Calculated properties

Calculations on RbRuN6H18Cl4O8 in R-3 with r2SCAN+rVV10 yield an energy above hull of 399 meV/atom, a cohesive energy of 3.34 eV/atom and a density of 2.38 g/cm³.
With r2SCAN+rVV10 shifted to the HSE06 gap, we obtain for Mg2LiKBr6 in C2/c a refractive index at 589 nm (along b) of 1.69, a refractive index at 589 nm (at 7° from a) of 1.69 and a refractive index at 589 nm (nearly perpendicular to the ab plane) of 1.70.
Calculations on Fe2YGdO6 in Pmc21 with r2SCAN+U yield a nearest neighbours (Fe–O) of 2.00 Å, a nearest neighbours (Y–O) of 2.24 Å and a nearest neighbours (Gd–O) of 2.27 Å.
With r²SCAN, we obtain for V2CoPd9 in P4/mmm a states at the Fermi level of 0.95 per eV per atom.